Formula & Space group & System & Method & Result \\
\hline
MgAt₂ & P4₂/nmc & - & PET-MAD-S 1.6+D3(BJ) (machine-learned potential) & volume 42.0 Å³ per atom \\
PdCu & C2/m & at the lattice parameters of PdAu & r²SCAN & density of states within about 0.2 eV of the Fermi level 0.554 states/eV per atom; mean Fermi velocity 4.326 10⁵ m/s \\
AgAlSnS₄ & I4̄ & +0.8% (001) biaxial strain & r²SCAN & strain normal to the (001) plane -1.047 % \\
Pd5Al3 & Cmmm & on the lattice of Ni5Al3 & GGA-PBEsol & computed band gap 0.00 eV \\
CaYPdAg & F4̄3m & - & HSE & formation energy -0.56 eV per atom \\
ZrMoN₂ & P6̄m2 & - & PET-OMAD-S (machine-learned potential) & volume 10.7 Å³ per atom \\
Cs₃NbO₂S₂ & Imm2 & - & PBEsol+DMFT & largest lasting moment of a d shell in the paramagnet 0.000 μB; largest instantaneous moment of a d shell 1.531 μB \\
MoO₂I₂ & C2/c & pressurized to 6 GPa & r2SCAN+rVV10 & volume 22.0 Å³ per atom \\